According to r2SCAN+rVV10, F-43m BP(111)B with a Cmcm InVO$_{4}$(010) overlayer has a work of separation of 1.37 J/m², a shortest distance across of 1.61 Å and an interface dipole of 0.59 eV.